YIn3Ga3AlN8 [Pm] / DFT (LDA) / energy of mixing ΔE_mix (reference states: In4Ga3AlN8 and Y4Ga3AlN8, both in space group Pm): 6.059 meV/atom
Y3InGa3AlN8 [Pm, monoclinic] / DFT (LDA) / energy of mixing ΔE_mix (reference states: In4Ga3AlN8 and Y4Ga3AlN8, both in space group Pm): -0.093 meV/atom